DFT results

* Sn2CSi2 (space group R3m): DFT-PBEsol atomic volume 21.1 Å³/atom